{"formula": "TlLaSeS", "sg": "R3m", "xc": "r2SCAN with spin–orbit coupling", "r2SCAN+SOC band gap [eV]": 1.98}
{"formula": "MnPt6Ta", "sg": "#123", "xc": "r2SCAN meta-GGA", "remark": "metallic, and in good metals electrons carry most of the heat", "bulk-to-shear modulus ratio": 2.33, "longitudinal sound velocity v_L [km s⁻¹]": 4.57, "transverse elastic wave velocity v_t [km s⁻¹]": 2.39, "Debye velocity [km s⁻¹]": 2.67, "T_D [K]": 320, "lower limit of lattice thermal conductivity [W/m-K]": 0.84}
{"formula": "LuBiRu2O7", "sg": "Imma", "xc": "r2SCAN meta-GGA", "principal component of the electric field gradient at the lutetium site [×10²¹ V/m²]": -34.2, "Lu-site field-gradient asymmetry parameter": 0.18, "abs(C_Q) for Lu [MHz]": 2889, "Lu NQR frequency ν_NQR (highest line) [MHz]": 617, "principal component of the electric field gradient at the bismuth site [×10²¹ V/m²]": -9.85, "Bi-site field-gradient asymmetry parameter": 0.84}
{"formula": "Br5La4Ni", "sg": "#71", "xc": "r2SCAN+rVV10", "spin polarization of the density of states at the Fermi level [%]": 12}